1. bare Ru(0001), (tert-butylimido)tris(dimethylamido)tantalum adsorbed on a full inhibitor layer of aniline (bound by aniline → C6H6N* + ½ H2; 1.9 per nm²), 1.57 nm² cell: r²SCAN+rVV10 shortest adsorbate–surface H–Ru distance (H of the adsorbate, Ru of the surface) 2.47 Å, vertical distance of the precursor's Ta above the undisturbed layer's highest heavy atom 3.5 Å, adsorbate net charge from Bader analysis 0.00 e